DFT results

SevenNet-l3i5 (machine-learned potential) gives Al3As3N8 [Pm] a V/N of 12.1 Å^3/atom. DFT (PBEsol) gives Ga2AlSbAs2 [Cm] (+1% biaxial strain in the (001) plane) an average electron effective mass of 0.04 mₑ. SevenNet-l3i5 (machine-learned potential) gives AuCu9Sn2 [P3m1] an elastic tensor component C44 of 19.19 GPa. PBE+D3(BJ) predicts that WMoS3Te [Imm2] has an enthalpy of formation of -0.73 eV/atom. DFT (PBEsol) predicts that Sn5ZnO6 [Cm] has a density of 5.723 g/cm³, a mean distance to the closest neighbouring atom of 2.082 Å, an a of 13.85 Å, a length of lattice vector b of 3.296 Å, a unit-cell edge length c of 11.02 Å and a ∠(a, c) of the conventional cell of 119.4 °. rSCAN predicts that ruthenium aluminide (RuAl) [P-6m2] (on the lattice of RuIr) has a density of states N(E) averaged over approximately EF ± 0.2 eV of 0.805 states/eV per atom. r2SCAN meta-GGA gives BaVO3 [P1] a calculated gap between occupied and unoccupied bands at the sampled k-points (may overestimate the band gap, reported as 0 below 0.1 eV) of 0.23 eV. DFT (PBEsol) predicts that Li2LaBiS4 [C2/m] has a density of 4.733 g/cm³, a mean distance to the closest neighbouring atom of 2.683 Å, an a of 12.48 Å, a length of lattice vector b of 4.011 Å, a unit-cell edge length c of 6.986 Å and a ∠(a, c) of the conventional cell of 100.4 °.